an optimally tuned hybrid with spin-orbit coupling run on strontium indium fluoride Sr2InF7 (space group P21/c, #14) finished: theoretical band-gap energy = 10.4 eV
r²SCAN run on MoNi15Si24 (space group P3m1), dilute Mo solute finished: dopant heat of solution ΔH_sol = 1.60 eV, enthalpy of solution of the dopant at saturation = 2.81 eV, impurity relaxation volume Ω_rel = 10.0 Å³, vacancy–solute binding energy E_b = 0.48 eV
r²SCAN+rVV10 run on Sm2Ga3Ge (space group Pmm2) (remark: 85% if the elements aren't told apart) finished: area fraction of the dominant facet family in the Wulff shape = 56 %
r²SCAN run on Zr-Zn-Ga compound ZrZn2Ga (space group P4/mmm, #123), (112) slab finished: surface energy per unit area = 1.7 J/m²
r²SCAN run on Hf-Os-Cu compound Hf3OsCu2 (space group P-3m1, #164) finished: modulus of rigidity (G) = 65 GPa, elastic modulus (E) = 171 GPa
r²SCAN run on calcium scandium boride CaSc17B36 (space group R-3m, #166) finished: formation enthalpy = -0.9 eV atom⁻¹
r²SCAN+U run on lithium nickel aluminum oxide Li2Ni3AlO6 (space group C2, #5) finished: mass per unit volume = 5.06 g/cm3, decomposition energy (negative if stable) = 10 meV/atom
r²SCAN+rVV10 run on CrB-type TaB finished: formation enthalpy = -0.9 eV atom⁻¹